Compound, Space group, Case, Functional, Remark, Formation energy [eV]
TaMo₂CN₂, P6̄m2, "neutral V_Ta, 24-site supercell, all Δμ = 0 relative to the elemental phases", r2SCAN+SOC, doubtful: it includes the strain energy of another functional's geometry, 2.70
MgLa₂Rh₄Si₃, P4̄m2, "neutral Rh_Si (5-fold site), 30-site supercell, all Δμ = 0 relative to the elemental phases", DFT (PBEsol), -, 2.28
Hf₂ZrCr₂N₅, R3̄m, "neutral V_Cr, 40-site supercell, all Δμ = 0 relative to the elemental phases", DFT (r2SCAN), doubtful: it includes the strain energy of another functional's geometry, 2.10
Ta2CN, P-6m2, "neutral Ta vacancy, 36-atom cell, from the pure elements", PET-OMat-S (machine-learned potential), -, 4.86
Sc₄RuInGa₂, R3̄m, "neutral V_Ru, 32-site supercell, all Δμ = 0 relative to the elemental phases", hybrid DFT (HSE06), doubtful: it includes the strain energy of another functional's geometry, 1.67
ordered Cd₀.₂Hg₀.₆Zn₀.₂S, Cm, "neutral Hg_S (site 1 of 5), 30-site supercell, all Δμ = 0 relative to the elemental phases", MS-PBEl, doubtful: it includes the strain energy of another functional's geometry, 3.66
ordered Co₂Si₀.₅Ge₀.₅, Pmc2₁, "neutral Co_Si, 24-site supercell, all Δμ = 0 relative to the elemental phases", MACE-MPA-0 (machine-learned potential), -, 2.04
WRu₂Ni, P4/mmm, "neutral V_Ni, 32-site supercell, all Δμ = 0 relative to the elemental phases", r2SCAN+rVV10, -, 3.18
ordered NbW₀.₅Mo₀.₅, P4/mmm, "neutral Mo_Nb, 32-site supercell, all Δμ = 0 relative to the elemental phases", hybrid DFT (HSE06), doubtful: it includes the strain energy of another functional's geometry, 0.01
NaAuSe₂, P2₁/c, "neutral Oᵢ, 32-site supercell, all Δμ = 0 relative to the elemental phases", hybrid DFT (HSE06), doubtful: it includes the strain energy of another functional's geometry, -0.58
Mn₂FeGaC, P4/mmm, "neutral V_Fe, 30-site supercell, all Δμ = 0 relative to the elemental phases", hybrid DFT (HSE06), doubtful: it includes the strain energy of another functional's geometry, 1.06
MnFePd₃Ni₃, P4mm, "neutral Pd_Fe, 32-site supercell, all Δμ = 0 relative to the elemental phases", DFT (PBEsol), -, 0.64